{"compound": "LiAlGe7", "space_group": "P-43m", "method": "r²SCAN", "formation energy [eV per atom]": -0.07}
{"compound": "InSnBi2", "space_group": "P-4m2", "method": "optB88-vdW", "formation energy [eV per atom]": 0.03}
{"compound": "CsCuPTeSe2", "space_group": "P21/c", "method": "r²SCAN", "formation energy [eV per atom]": -0.57}
{"compound": "FeMo2O4", "space_group": "I41/amd", "method": "r²SCAN+U", "formation energy [eV per atom]": -1.80}
{"compound": "Li2Ag4Te3", "space_group": "P-3m1", "method": "r²SCAN+D4", "formation energy [eV per atom]": -0.42}
{"compound": "NaPbBiTe3", "space_group": "Imm2", "method": "r²SCAN", "formation energy [eV per atom]": -0.58}
{"compound": "GaAs (gallium arsenide)", "method": "HSEsol", "formation energy [eV per atom]": -0.45, "experiment": "formation enthalpy -71 kJ/mol (298 K)"}
{"compound": "Ag2MgTe2", "space_group": "P-3m1", "method": "r²SCAN+rVV10", "formation energy [eV per atom]": -0.42}
{"compound": "YBiGaAlO6", "space_group": "P21", "method": "r²SCAN", "formation energy [eV per atom]": -2.62}
{"compound": "Y8Si6H7Br8F21", "space_group": "P1", "method": "r²SCAN", "formation energy [eV per atom]": -2.71}
{"compound": "Na2BiInSe4", "space_group": "P2/c", "method": "r²SCAN", "formation energy [eV per atom]": -0.88}
{"compound": "Sr2PaP3", "space_group": "C2/m", "system": "no spin", "method": "r²SCAN+rVV10", "formation energy [eV per atom]": -1.42}